Computed values

With r²SCAN+rVV10, we obtain for a single Co atom adsorbed on Cu(111) a closest Cu separation at the diffusion saddle point (lowest-barrier hop) of 2.32 Å, a height above the topmost atom of the clean surface at the saddle point of the lowest-barrier hop of 1.81 Å, an atoms-in-molecules (AIM) charge at the saddle point of the minimum-barrier hop of 0.20 e and an abs(ms) of the adatom from Hirshfeld partitioning, saddle point of the lowest-barrier hop of 2.13 μB.